{"compound": "Sr-Au-Bi compound SrAuBi2", "space_group": "No. 129", "method": "PBEsol", "volume per atom [Å³/atom]": 28}
{"compound": "Nb-Rh-In compound NbRh3In2", "space_group": "No. 123", "method": "HSE12s", "volume per atom [Å³/atom]": 16}
{"compound": "Hg2 Mg1 S1 Se2", "space_group": "No. 1", "method": "HSE06", "volume per atom [Å³/atom]": 27}
{"compound": "Al6NP3As2", "space_group": "Pm", "method": "PET-MAD-S 1.6 (machine-learned potential)", "volume per atom [Å³/atom]": 19}
{"compound": "Sc-Zr-Ti-Co compound Sc4ZrTi3Co8", "space_group": "No. 221", "method": "PBEsol", "volume per atom [Å³/atom]": 14}
{"compound": "zirconium telluride ZrTe2", "space_group": "No. 12", "method": "MACE-MPA-0 (machine-learned potential)", "volume per atom [Å³/atom]": 27}
{"compound": "Th-Ir-Al compound ThIrAl", "space_group": "No. 189", "method": "SevenNet-0 (machine-learned potential)", "volume per atom [Å³/atom]": 21}
{"compound": "Ti-Ag-Cu compound Ti2AgCu3", "space_group": "No. 156", "method": "MACE-MPA-0 (machine-learned potential)", "volume per atom [Å³/atom]": 15}